Calculated properties

CoPt2Cu2(10-11) slab in R-3m, thickness t = 9.2 Å by DFT-r2SCAN → mean density of states in a window of roughly ±0.2 eV centred on EF 0.677 states/eV per atom, spin polarisation near the Fermi level -42.23 %, largest atomic spin magnetic moment 2.227 μ_B
rhodium dioxide(110) slab in Pa-3, thickness t = 6.8 Å by DFT (LDA) → mean density of states in a window of roughly ±0.2 eV centred on EF 0.680 states/eV per atom
CuSbSe in Pmn21 by DFT-r2SCAN → mean density of states in a window of roughly ±0.2 eV centred on EF 0.330 states/eV per atom
ordered YTe0.5S0.5(11-20) slab in R3m, thickness t = 9.9 Å by DFT-PBEsol → mean density of states in a window of roughly ±0.2 eV centred on EF 0.711 states/eV per atom
Co4Cu3(11-20) slab in R-3m, thickness t = 4.9 Å by DFT-PBEsol → mean density of states in a window of roughly ±0.2 eV centred on EF 0.876 states/eV per atom, spin polarisation near the Fermi level -55.49 %, largest atomic spin magnetic moment 1.845 μ_B
NbPt2(110) slab in I4/mmm, thickness t = 7.2 Å by r2SCAN+rVV10+SOC → mean density of states in a window of roughly ±0.2 eV centred on EF 0.594 states/eV per atom
Ti5Si in Cmmm by HISS → mean density of states in a window of roughly ±0.2 eV centred on EF 0.525 states/eV per atom
TiCoGe in Pnma, (100) surface, 12.3 Å film by DFT (LDA) → mean density of states in a window of roughly ±0.2 eV centred on EF 0.676 states/eV per atom
Pd3Ag4(010) slab in Immm, thickness t = 7.9 Å by DFT-PBEsol → mean density of states in a window of roughly ±0.2 eV centred on EF 0.508 states/eV per atom
TiW2(110) slab in I4/mmm, thickness t = 11.1 Å by TASK → mean density of states in a window of roughly ±0.2 eV centred on EF 0.825 states/eV per atom
SrCuNiP2 in I-4m2 by DFT-r2SCAN → mean density of states in a window of roughly ±0.2 eV centred on EF 0.300 states/eV per atom
Zr3Zn4In2 in C2/m by r2SCAN+D3(BJ)-ATM → mean density of states in a window of roughly ±0.2 eV centred on EF 0.399 states/eV per atom
Ni3GaTe2 in P63/mmc, 2D sheet, 4-layer stack by rVV10 → mean density of states in a window of roughly ±0.2 eV centred on EF 0.692 states/eV per atom
CaMgAu2(10-10) slab in R-3m, thickness t = 9.4 Å by DFT-r2SCAN → mean density of states in a window of roughly ±0.2 eV centred on EF 0.387 states/eV per atom
YTe2(100) slab in P4/nmm, thickness t = 15.3 Å by DFT-PBEsol (remark: doubtful) → mean density of states in a window of roughly ±0.2 eV centred on EF 0.265 states/eV per atom
MgIrZn, (110) surface slab, roughly 9 Å in thickness, outermost Mg sites occupied by In by DFT-r2SCAN → mean density of states in a window of roughly ±0.2 eV centred on EF 0.520 states/eV per atom
YAu3Ga2(100) slab in C2/m, thickness t = 7.6 Å by DFT-PBEsol → mean density of states in a window of roughly ±0.2 eV centred on EF 0.557 states/eV per atom
Zr4RhGa(100) slab in I422, thickness t = 16.6 Å by DFT-PBEsol → mean density of states in a window of roughly ±0.2 eV centred on EF 1.002 states/eV per atom
BaAg2Bi2 in P21/m by SCAN+rVV10 → mean density of states in a window of roughly ±0.2 eV centred on EF 0.355 states/eV per atom
ordered PdGe0.5Si0.5(110) slab in P4mm, thickness t = 14.5 Å by HISS → mean density of states in a window of roughly ±0.2 eV centred on EF 0.184 states/eV per atom
TiW2Mn, (110) surface slab, roughly 9 Å in thickness, outermost Ti sites occupied by Zr by DFT-r2SCAN → mean density of states in a window of roughly ±0.2 eV centred on EF 0.762 states/eV per atom, spin polarisation near the Fermi level -14.06 %, largest atomic spin magnetic moment 2.889 μ_B
Sr2PtZn(010) slab in P21/m, thickness t = 4.4 Å by DFT-PBEsol → mean density of states in a window of roughly ±0.2 eV centred on EF 0.231 states/eV per atom
ordered In0.5Ga1.5NAs in Cm by r2SCAN+D3(BJ) → mean density of states in a window of roughly ±0.2 eV centred on EF 0.157 states/eV per atom
In3Se4(110) slab in C2/m, thickness t = 7.6 Å by DFT-r2SCAN → mean density of states in a window of roughly ±0.2 eV centred on EF 0.300 states/eV per atom
HfZr4C4 in I4/m by DFT-r2SCAN → mean density of states in a window of roughly ±0.2 eV centred on EF 0.248 states/eV per atom
Ta2W2C3Si in C2/m by DFT-HSE06 → mean density of states in a window of roughly ±0.2 eV centred on EF 0.321 states/eV per atom
GeBiGaTe4 in R3m by r2SCAN+rVV10 → mean density of states in a window of roughly ±0.2 eV centred on EF 0.226 states/eV per atom
Ti4Nb3Pt2, (10-10) surface slab, thickness t ≈ 8 Å (ordered-cell indices), Pd substitution at the outermost Pt sites by rev-vdW-DF2 → mean density of states in a window of roughly ±0.2 eV centred on EF 0.981 states/eV per atom
MnIr3 in P-6m2 by DFT (LDA) → mean density of states in a window of roughly ±0.2 eV centred on EF 0.861 states/eV per atom, avg. Fermi velocity vF 4.811 10⁵ m/s
ordered Ge0.5Si2.5C(11-20) slab in P3m1, thickness t = 8.4 Å by WC → mean density of states in a window of roughly ±0.2 eV centred on EF 0.116 states/eV per atom
MgSc3In(010) slab in Cmcm, thickness t = 10.3 Å by BEEF-vdW → mean density of states in a window of roughly ±0.2 eV centred on EF 1.618 states/eV per atom
PdZn3 in I4/mmm by optB88-vdW → mean density of states in a window of roughly ±0.2 eV centred on EF 0.306 states/eV per atom